Simulation summary

P4mm BaTiO3(110)/I4/mmm Ba2ZrO4(001) by r²SCAN+rVV10 with HSE06 band edges → valence band offset of BaTiO3 with respect to Ba2ZrO4 -1.02 eV, conduction band offset of BaTiO3 with respect to Ba2ZrO4 -2.34 eV
Fm-3m LiI(100) on top of Pm-3m Mg3NF3(100), coincidence cell 2 by r²SCAN+rVV10 → interfacial work of separation 0.353 J m⁻², shortest distance across the interface 2.02 Å, interface dipole potential 1.06 eV
Pnma SrZrO3(010) on top of C2/c V2Se9(110) by r²SCAN+rVV10 → interfacial work of separation 0.741 J m⁻², shortest distance across the interface 1.76 Å, interface dipole potential -0.959 eV
amorphous Al2O3 covered by Ba by r2SCAN (remark: a learned potential made the glass; this method failed a lab check: effective work function on HfO₂) → metal gate effective work function 3.35 eV
P6_3/mmc Nb2AlC(0001) on top of Fm-3m LaMg3(111) by r²SCAN+rVV10 → interfacial work of separation 2.82 J m⁻², shortest distance across the interface 2.89 Å, contact potential difference (CPD) 1.15 eV
Pm-3m SrHg(110) on top of Fm-3m CaF2(110) by r²SCAN+rVV10 (remark: this method failed a lab check: work of separation) → interfacial work of separation 1.05 J m⁻²
In0.4375Ga0.5625As/In0.4375Al0.5625As0.8125Sb0.1875 on In0.375Al0.625As(001) by HSE06 + SOC → conduction band offset of In0.4375Al0.5625As0.8125Sb0.1875 with respect to In0.4375Ga0.5625As 0.608 eV, valence band offset of In0.4375Ga0.5625As with respect to In0.4375Al0.5625As0.8125Sb0.1875 0.00445 eV, computed bandgap of In0.4375Ga0.5625As 0.719 eV, computed bandgap of In0.4375Al0.5625As0.8125Sb0.1875 1.33 eV
Pm-3m KMgF3(100) on top of Fm-3m LiBr(100) by r²SCAN+rVV10 → interfacial work of separation 0.470 J m⁻², shortest distance across the interface 2.83 Å, interface dipole potential -0.0548 eV